Calculated properties

## L12 Ga3Sc
RPBE results
remark: not checked against measurements
(ħω_p)²: 48.1 eV²

## BePd2 in No. 139
r²SCAN results
remark: not checked against measurements
ħ²ω_p² (Drude, E ∥ a): 54.6 eV²
c-axis Drude plasma energy squared: 43.7 eV²

## Rh2CaGe2 in No. 139
GGA-PBEsol results
remark: not checked against measurements
ħ²ω_p² (Drude, E ∥ a): 14.1 eV²
c-axis Drude plasma energy squared: 27.3 eV²

## CsCl-type RuSc
RPBE results
remark: not checked against measurements
(ħω_p)²: 51.6 eV²

## L10 PtZn in P4/mmm
GGA-PBEsol results
remark: not checked against measurements
ħ²ω_p² (Drude, E ∥ a): 45.4 eV²
c-axis Drude plasma energy squared: 77.8 eV²

## body-centered cubic Ta
r²SCAN+SOC results
remark: not checked against measurements
(ħω_p)²: 75.7 eV²

## MAX-phase GaV2C
RPBE results
remark: not checked against measurements
ħ²ω_p² (Drude, E ∥ a): 17.5 eV²
c-axis Drude plasma energy squared: 8.18 eV²

## hexagonal close-packed Os
r²SCAN results
remark: not checked against measurements
ħ²ω_p² (Drude, E ∥ a): 65.3 eV²
c-axis Drude plasma energy squared: 91.8 eV²

## CoMo2B2 in No. 71
GGA-PBEsol results
remark: not checked against measurements
ħ²ω_p² (Drude, E ∥ a): 16.7 eV²
bb component of the squared intraband plasma frequency, (ħω_p,bb)²: 21.5 eV²
c-axis Drude plasma energy squared: 13.4 eV²

## WAl5 in No. 182
r²SCAN+SOC results
remark: not checked against measurements
ħ²ω_p² (Drude, E ∥ a): 17.7 eV²
c-axis Drude plasma energy squared: 12.7 eV²

## Heusler InAg2Li
GGA-PBEsol results
remark: not checked against measurements
(ħω_p)²: 68.1 eV²

## RhBe in Pm-3m
r²SCAN results
remark: not checked against measurements
(ħω_p)²: 77.6 eV²